First-principles data

At the HSE06 ΔSCF on r²SCAN geometries level, a Zn atom (neighbours O at 1.93, 1.97, 2.07 and 2.13 Å; nearest metal Ga at 2.91 Å) in amorphous InGaZnO4 (cooled at 3 K/ps) (defect-free, quenched sample 1) (remark: not checked against measurements; a learned potential made the glass) shows a core-electron binding energy shift ΔCEBE of Zn 2p from the Zn mean in the defect-free film of 0.35 eV.